Simulation summary

formula & symmetry & measured & functional & remark & heat of formation [eV per atom] \\
\hline
Ca2Au2SeTeF2 & P4mm & - & r2SCAN & - & -1.99 \\
La2C & P-3m1 & - & r2SCAN-L & - & -0.26 \\
Sc3HfSb2C2 & P3m1 & - & HSE06 & doubtful: it includes the strain energy of another functional's geometry & -0.88 \\
K2ZnSnBi2 & P3m1 & - & PBEsol & - & -0.21 \\
Zn2CdGe3As6 & C2 & - & r2SCAN+SOC & doubtful: it includes the strain energy of another functional's geometry & -0.16 \\
ZrMnCoGe & F-43m & - & PBEsol & - & -0.35 \\
CaSiF6 & R-3 & CaSiF6 (tetragonal): formation enthalpy -2824 kJ/mol (298.15 K) & RPA@r2SCAN & - & -3.72 \\
Hf2ZrPbO8 & I-4 & - & SevenNet-l3i5 (machine-learned potential) & - & -2.76 \\
Y2Sc2Ge2N & I4/mmm & - & r2SCAN & - & -1.36 \\
ordered BeSnP1.5As0.5 & C2 & - & PBEsol+D3(BJ) & doubtful: it includes the strain energy of another functional's geometry & -0.19 \\
Rb2InScS4 & P-3m1 & - & HSE06 & - & -1.45 \\
chalcopyrite CuBSe2 & - & - & MS2 & doubtful: it includes the strain energy of another functional's geometry & -0.11 \\
Ce2N2Se & P-3m1 & - & RPA@r2SCAN & - & -1.79 \\
CaIn2Se4 & I422 & - & WC & - & -0.88 \\
SbGa3Se4TeS & Cm & - & PBEsol & - & -0.37 \\
SnSiGe5C & Cm & - & r2SCAN+SOC & - & 0.31 \\
ordered Mg2Ge0.5Si0.5O4 & P3m1 & - & LDA & - & -2.99 \\
Fe2Si & P-3m1 & Fe2Si (phase not stated): formation enthalpy -77.9 kJ/mol & LDA & - & -0.54 \\
Sr6SSe3Te2 & C2/m & - & PET-OMAD-S+D3(BJ) (machine-learned potential) & - & -2.03 \\
Re3S5Te & Cm & - & r2SCAN+D3(BJ) & - & -0.37 \\
InGa3Bi4S4 & P1 & - & MACE-MPA-0 (machine-learned potential) & doubtful: it includes the strain energy of another functional's geometry & -0.31 \\
MnSnNi10 & C2/m & - & r2SCAN+rVV10 & - & -0.09 \\
Ba2YAuO6 & Fm-3m & - & LDA & - & -2.53 \\
Zr3SeTe5 & P3m1 & - & r2SCAN+D3(BJ) & - & -1.14 \\